LAK with a full core hole on r2SCAN geometries run on amorphous oxide of Ga and Zn in the atomic ratio 5:1, O atom (of a hydroxyl; neighbours Ga at 1.92 Å (which has 4 O), Ga at 1.95 Å (5 O); H at 0.993 Å; 0.99 Å from the defect) at interstitial H (charge +1; as a hydroxyl; nearest metals Ga at 2.3 Å, Ga at 2.4 Å, Ga at 2.7 Å, Ga at 2.9 Å and Ga at 3.0 Å), 1 eV broadening applied, energy calibrant: measured ZnO peak (remark: not checked against measurements; a learned potential made the glass) finished: X-ray absorption cross-section σ at O K-edge peak 1 of 2 = 0.94 Mb, O K-edge XAS intensity at the top of peak 2 of 2 (as a cross section) = 1.50 Mb
optB86b-vdW run on ZrSe2-supported SnSSe layer (S-Sn-Se bottom to top) in AbC AbC registry, stacking listed bottom to top, anions in uppercase, layers strained to a common in-plane lattice constant (remark: not checked against measurements) finished: E_VBM − E_vac (top side) = -5.498 eV, E_CBM − E_vac (top side) = -5.313 eV
PBE0-D3(BJ)/SMD//B3LYP-D4 run on the aqueous cleavage of the Si-Si bond of Si(OH)3-Si(OH)3 (a cluster model of silicon) by HF2⁻, 3 further explicit waters, etchant at 1 mol/L, associative path (remark: this method missed its lab check) finished: activation free energy at 25 °C (largest rise from the reactants or any earlier minimum) = 73.7 kJ mol⁻¹, base-10 logarithm of the per-bond Eyring rate in s⁻¹ at 25 °C and an etchant concentration of 1 mol L⁻¹ = -0.1
r2SCAN+rVV10//rev-vdW-DF2 run on NH3 adsorbed on Mo(110) already carrying 6.2 I adatoms per square nanometre, surface cell area 1.12 nm² (remark: the same calculation in rev-vdW-DF2 missed its lab check on clean surfaces) finished: chemisorption or physisorption energy (negative if bound) = -0.96 eV, change in adsorption energy relative to the clean surface (positive = weaker binding) = 0.26 eV
binary-encounter-Bethe (BEB) theory on G0W0 levels//ωB97X-D3(BJ) run on gaseous MgH2, name: magnesium dihydride (remark: not checked against measurements) finished: total electron-impact ionization cross section at 10 eV = 0.0194 Å², total electron-impact ionization cross section at 12 eV = 0.590 Å², total electron-impact ionization cross section at 15 eV = 1.69 Å², total electron-impact ionization cross section at 20 eV = 2.96 Å², total electron-impact ionization cross section at 30 eV = 4.10 Å², total electron-impact ionization cross section at 50 eV = 4.43 Å²
HSE06 on r2SCAN geometries run on amorphous In-Ga oxide (In:Ga = 2:1), O atom (bonded to 2 In and 1 Ga; 3.68 Å from the defect) at interstitial H (charge +1; as a hydroxyl; nearest metals In at 2.4 Å, In at 2.4 Å, In at 3.0 Å, Ga at 3.1 Å and Ga at 3.1 Å) (remark: such values missed their lab check; a learned potential made the glass) finished: ¹⁷O NMR quadrupolar coupling parameter C_Q = 3.46 MHz
rev-vdW-DF2 run on SiH3CH3/Si-terminated Mo3Si(110) with an F precoverage of 17.7 nm⁻², surface cell area 1.35 nm² (remark: the surface itself rearranges) finished: net Bader charge of the adsorbate = 0.03 e, adsorption-induced work function change = -0.01 eV, largest harmonic frequency of the adsorbed species = 3035 cm^-1
ωB97M-V//ωB97X-D3(BJ) run on gas-phase ligand exchange NiH(tmeda)Cl + BH3 → NiH2(tmeda) + BH2Cl, tmeda: tetramethylethylenediamine (remark: not checked against measurements; a ground state's spin is unsure) finished: Δ_rH(298 K) = 49.2 kJ mol⁻¹, reaction Gibbs free energy (T = 100 °C, p = 1 bar) = 51.1 kJ mol⁻¹, reaction Gibbs free energy (T = 200 °C, p = 1 bar) = 51.4 kJ mol⁻¹, reaction Gibbs free energy (T = 300 °C, p = 1 bar) = 51.8 kJ mol⁻¹, reaction Gibbs free energy (T = 400 °C, p = 1 bar) = 52.2 kJ mol⁻¹
DD-PBE0 on HSE06 geometries run on wurtzite gallium mononitride [P63mc, #186], Ge–Fe defect pair (Ge(Ga)–Fe(Ga)), charge 0, spin 2, about C1 symmetry, nucleus: Ga with 4 N at 1.94 to 1.95 Å, 3.22 Å from the atom with the most spin (remark: the sign means little, as η is near 1) finished: ⁶⁹Ga quadrupolar coupling constant C_Q = -5.26 MHz
r2SCAN + one-dimensional multiphonon theory with HSE06 coupling run on cubic yttrium sesquioxide, N-for-O substitution (N(O)), N↑ − N↓ equivalent to 2 μB at q = +3 and 1 μB at q = +2 (remark: it has rearranged away from the named sites; one charge is never the lowest (negative U); the host also self-traps holes; the repulsion is overstated; such values missed their lab check badly, and real capture can be far faster) finished: σ_p(T = 300 K) for direct multiphonon capture of a hole at a defect of charge +2 = 7.6e-24 cm²
r2SCAN+rVV10 with HSE06 band edges run on rhombohedral Bi2Te3 [R-3m], Ti on Bi's site, with the pure elements as reservoirs (remark: not checked against measurements) finished: defect formation energy at mid-gap = -1.08 eV, lowest-formation-energy charge state at midgap = 1 e
r2SCAN molecular dynamics run on disilicon dinitride oxide, primary knock-on nitrogen atom, sinoite structure, c < b < a, PKA bonded to 3 Si, 200-atom supercell, 0 K, recoil along [-0.82 0.89 1], 38° from the direction to a bonded neighbor, impact parameter 1.0 Å with the O atom 2.5 Å ahead, single trajectory, PKA energy 20.6 eV finished: recoil atom displacement after 294.42 fs = 3.20 Å
LAK on r2SCAN geometries run on amorphous In-Ga-Zn oxide (In:Ga:Zn = 2:1:3), In atom (bonded to 6 O; to 5 O without the defect; 3.92 Å from the defect) at interstitial H (charge -1; as H on metal; nearest metals Zn at 1.5 Å, Zn at 1.8 Å, Zn at 1.9 Å, Zn at 2.9 Å and Zn at 3.4 Å) (remark: such values missed their lab check, which had only other elements; a learned potential made the glass; usually not the lowest form at this charge; includes a lasting rearrangement of the glass) finished: ¹¹⁵In NQCC (C_Q) = 305 MHz
DD-RSH-CAM run on ordered Ga0.125Al0.875N [Cm, #8], Ag-for-Ga substitution (Ag(Ga)), chemically ordered alloy finished: ZPL position for electron capture by a center of charge -1 = 3.04 eV, E_rel (e⁻ capture at q = -1) = 0.64 eV, mean phonon energy E_ph for capture of an electron by the -1 charge state = 77 meV, lower bound on the HR factor for electron capture at charge -1 = 8.4, classical energy barrier to non-radiative electron capture by the defect in charge state -1 = 2.23 eV, vertical emission energy for radiative electron capture by the -1 state = 2.40 eV
r2SCAN run on Ti diffusion along the Σ3(112)[1-10] symmetric tilt GB in fcc Rh (remark: this method missed its lab check) finished: migration energy of the Ti–vacancy pair on Rh sites along [1-10] = 1.20 eV, migration energy of the Ti–vacancy pair on Rh sites along [11-1] = 1.22 eV, barrier to titanium migration by an interstitial or interstitialcy mechanism along [1-10] = 0.61 eV, barrier to titanium migration by an interstitial or interstitialcy mechanism along [11-1] = 1.02 eV
HSE06 run on germanium vacancy (V_Ge) near the interface of SiO2 with (110)-oriented Si0.75Ge0.25 biaxially strained to match silicon, 4.8 angstroms inside the Si0.75Ge0.25 from interface 1, at a site with 1 Ge and 3 Si bonds (remark: one site in one model) finished: M_tot (spin) for charge state +1 = 1 μB, nearest Si–Si spacing across the vacancy for q = +1 = 2.72 Å, maximum on-site spin moment from Hirshfeld partitioning, on Ge, charge state +1 = 0.36 μB
r2SCAN+rVV10 run on Ge(111), with one H on each top Ge atom, etch step (*Ge)SiH2(OH) → *GeH + SiH(OH)(g) (SiH(OH) leaving), 1.25 nm² cell finished: ZPE correction to the reaction energy, separated products = -0.10 eV
TASK run on single arsenic vacancy near the interface of fully strained Al0.25Ga0.75As on (001)-oriented GaAs, 6.4 Å into the GaAs from interface 1, site bonded to 4 Ga (remark: one site in one model; a metastable level in HSE06; the same calculation in HSE06 missed its lab check) finished: thermodynamic charge transition level ε(+1/0) referenced to the GaAs valence band maximum = 0.68 eV, thermodynamic charge transition level ε(0/-1) referenced to the GaAs valence band maximum = 0.58 eV
optB88-vdW//rev-vdW-DF2 run on reaction Cu(hfac)(vtms)(g) + 1/2 CH3CH(CH3)OH(g) → Cu(s) + Hhfac(g) + vtms(g) + 1/2 CH3C(CH3)O(g), Hhfac: hexafluoroacetylacetone (enol), hfac: hexafluoroacetylacetonate, vtms: vinyltrimethylsilane, SiC5H12 (remark: this method missed its lab check, putting depositions too far uphill) finished: E_elec(products) − E_elec(reactants) = 0.42 eV, ΔG at 200 °C with each gas at 1 bar = -0.57 eV, ΔG at 300 °C with each gas at 1 bar = -0.75 eV, ΔG at 400 °C with each gas at 1 bar = -0.94 eV
HSE06-D3(BJ)//r2SCAN+rVV10 run on otherwise unpassivated InP(110) surface, reaction C2H5* + H* → C2H6(g) (recombinative desorption) at two top atoms that face each other across a trough (In-C2H5 and P-H), 1.47 nm² surface cell (remark: not checked against measurements) finished: reaction energy with products at infinite separation = -0.43 eV, reaction energy with products still adsorbed = -0.76 eV, E_des (product) = 0.33 eV
B3LYP-D4/C-PCM with no outer waters run on aqueous [Ba(OH)(H2O)7]⁺, dodecahedral, singlet finished: distance from the most positive H to its bonded O atom = 0.969 Å, vibrational ZPE = 447.9 kJ mol⁻¹, number of atoms directly bonded to the barium atom = 8
HSE06 on r2SCAN geometries run on amorphous oxide of Ga and Zn in the atomic ratio 1:5, Zn atom (with a share of the trapped electrons; neighbours O at 1.89 and 1.93 Å; nearest metal Ga at 2.45 Å; 1.57 Å from the defect) at an O vacancy (charge 0; the missing O was bonded to 1 Ga and 2 Zn; nearest metals Zn at 1.6 Å, Zn at 1.6 Å, Ga at 1.6 Å, Zn at 3.2 Å and Zn at 3.4 Å) (remark: such values missed their lab check; a learned potential made the glass) finished: ⁶⁷Zn quadrupolar coupling constant C_Q = 36.4 MHz, η_Q = 0.29
r2SCAN+rVV10//rev-vdW-DF2 run on Si3H8* → SiH3SiH2SiH2* + H* step on Si-terminated NbSi2(10-12) at a N(CH3)2 precoverage of 3.9 nm⁻², surface cell area 1.53 nm² (remark: the same calculation in rev-vdW-DF2 missed its lab check on clean surfaces' barriers; an adsorbed state may be short-lived; it may split as it lands; the surface itself rearranges; the layer rearranges into a higher form than its reference, and a lower one may exist; the top lies below the separated reactants or products) finished: activation barrier relative to the adsorbed reactant = -0.07 eV
r2SCAN+rVV10 run on a free-standing (001) film of 4 cation layers cut from polar orthorhombic (Pca21) Hf0.5Zr0.5O2, polar axis c, Hf and Zr in alternate planes, with 2 H2O taken up on each face per 26 Å² cell (remark: not checked against measurements; includes the effect of the field from its faces' net charge; it may have no barrier to the lower form; only metastable) finished: surface excess energy per unit area relative to the parent crystal and gaseous H2O at 0 K, averaged over both sides = 0.034 J m⁻², ΔE vs. bulk m-phase (P21/c) and free H2O at 0 K = 53.4 meV per cation, ΔE above the lowest-energy configuration found for the same film = 73 meV per cation